DFT-PBE gives β-nickel hydride a theoretical band gap of 0.00 eV.